First-principles data

## reaction RuOF4(g) + 3 HCOOH(g) → Ru(s) + 3 CO2(g) + H2O(g) + 4 HF(g)
RPBE//rev-vdW-DF2 results
remark: this method missed its lab check, putting depositions too far uphill
E<sub>elec</sub>(products) − E<sub>elec</sub>(reactants): -4.94 eV
reaction free energy at 200 °C with each gas at 1 bar: -7.50 eV
reaction free energy at 300 °C with each gas at 1 bar: -8.00 eV
reaction free energy at 400 °C with each gas at 1 bar: -8.51 eV

## reaction Mo(PhEt)2(g) + 16 H2O(g) → Mo(s) + 16 CO(g) + 26 H2(g), PhEt: ethylbenzene
optB88-vdW//rev-vdW-DF2 results
remark: this method missed its lab check, putting depositions too far uphill
E<sub>elec</sub>(products) − E<sub>elec</sub>(reactants): 25.84 eV
reaction free energy at 200 °C with each gas at 1 bar: 4.36 eV
reaction free energy at 300 °C with each gas at 1 bar: 1.04 eV
reaction free energy at 400 °C with each gas at 1 bar: -2.32 eV